Calculated properties

the gas-phase reaction [Y(nPr)3]2 → 2 Y(nPr)3 was studied in ωB97M(2)//PBE0-D3(BJ) (remark: not checked against measurements), where its dissociation enthalpy at 298 K equals 199.3 kJ mol⁻¹.
Within PBEsol ΔSCF on r²SCAN+rVV10 geometries, a Cl atom (in Cl2HSi; bonded to Si; one of 2 alike) of the adsorbed product of the step O-H* + SiHCl3 → O-SiHCl2* + HCl on am-SiO$_2$ with a surface OH concentration of 4.1 per nm² (surface coverage 0.69 nm⁻²) (remark: not checked against measurements; one small patch, and a learned potential made the glass; the surface is metastable, as it has a lower form; the product may have lower forms) is found to have a Cl 2p3/2 core-level shift (CLS) from the line of Cl bound to Si in gas-phase SiHCl$_3$ of -0.49 eV.
Within r²SCAN+rVV10, the etch step (*Ge)(*GeH)(*Si)SiH + HCl(g) → (*GeH)(*Si)SiHCl + *GeH (HCl breaking the Si-Ge back bond) on H/Si$_{0.5}$Ge$_{0.5}$(100)-(2×1) at a coverage of one H on each dimer atom (silicon atom with starting bonds of 1.49 Å to hydrogen, 2.36 Å to silicon and 2.40 and 2.45 Å to germanium, losing the 2.40 Å bond, 1.22 nm² simulation cell) (remark: one random arrangement of the alloy) is found to have a Δμ$_⊥$ per cell (initial surface → TS, outward positive) of -0.23 e Å, a transition-state Hirshfeld charge of the reacting germanium atom of 0.07 e, a transition-state Hirshfeld charge of the reacting silicon atom of 0.14 e, a transition-state Hirshfeld charge of the reacting chlorine atom of -0.23 e, a transition-state Hirshfeld charge of the reacting hydrogen atom of -0.04 e and an outward supercell dipole with surface-bound products minus that of the starting surface of -0.15 e Å.
thermal (plasma-free) ALD of Rh on Rh(111), RhF$_6$ + (CH$_3$)$_3$CNH$_2$ chemistry (doses: 10 Pa for 2 s then 100 Pa for 10 s, with 5 s purges) was studied in a mean-field microkinetic model on rev-vdW-DF2 (worse than guessing on published processes) (remark: this model missed its lab check; saturation is unsure, as dense layers rebuild the surface; no growth of Rh, with solid RhF3 favoured; that may be false, as this functional puts deposition too far uphill; the outcome rests on a by-product's vapour pressure, which is very unsure), where its net number of Rh atoms deposited per unit area per cycle at 100 °C equals 0.00 atoms/nm².
Ti(NH$_2$)(HI)I$_3$ on N/Ti-terminated TiN(100) was studied in r²SCAN+rVV10//rev-vdW-DF2 (remark: the same calculation in rev-vdW-DF2 missed its lab check; a pose with a barely broken bond is lower; some starts fell apart, so it may be short-lived), where its energy of formation from Ti(s), HI(g), NH$_3$(g) and H$_2$(g) equals -7.80 eV.
Within ωB97X-D3(BJ), the oxidative insertion of Ru(dmbd)(CO)$_2$ into CH$_4$ affording RuH(dmbd)(CH$_3$)(CO)$_2$ in the gas phase (dmbd: 2,3-dimethylbutadiene) (remark: a species has a lower, rearranged form; the path may end in a higher isomer of the product) is found to have a C–H distance in the product (broken bond) of 3.73 Å, a Mayer bond order of the broken C-H bond in the product of 0.02, a r_Ru–C (new bond, product geometry) of 2.21 Å, a product Mayer bond order for the newly created Ru–C bond of 0.83, a r_Ru–H (new bond, product geometry) of 1.62 Å and a product Mayer bond order for the newly created Ru–H bond of 0.73.
the reaction Mo(PhEt)2* → Mo(cyclo[C(CHCH3)CHCHCHCHCH])(PhEt)* + H* on Mo(110) precovered with 4.6 CN per nm² (1.75 nm² cell, PhEt: ethylbenzene) was studied in RPBE//rev-vdW-DF2 (remark: any barrier to entering the layer is left out), where its energy of the activated complex relative to the reactant in the gas phase equals 1.80 eV.
The recoil ejection of Si from the surface of bare Si(111), with adatoms and rest atoms (2×2) (kick along the outward normal to the Si atom, which has 3 Si-Si bonds to the surface and lies 0.70 Å below the highest atom, 1.54 nm² cell at 0 K) was studied in DFT-r2SCAN (remark: this method missed its lab check on differences between elements' cohesive energies), where its rigid dissociation energy for loss of neutral Si (no atoms relaxed) equals 6.54 eV.